Within r2SCAN+rVV10, the etch step (*Ge)(*Si)(*SiH)GeF + HF(g) → (*Ge)(*SiH)GeF2 + *SiH (HF breaking the Ge-Si back bond) on Si<sub>0.5</sub>Ge<sub>0.5</sub>(100)-(2×1):H (one H per dimer atom) (at the Ge initially bonded to F (1.77 Å), Si (2.40 Å), Si (2.46 Å) and Ge (2.44 Å), breaking its 2.40 Å bond, 1.22 nm² cell) (remark: one random arrangement of the alloy) is found to have a Ge-F distance at the transition state (a bond that the reaction forms) of 2.02 Å, a Si-H distance at the transition state (a bond that the reaction forms) of 1.85 Å, a scissile F–H bond length in the transition structure of 1.13 Å, a scissile Ge–Si bond length in the transition structure of 2.94 Å and a lower bound on the wavenumber of the unstable (imaginary) mode at the TS of 711 cm^-1.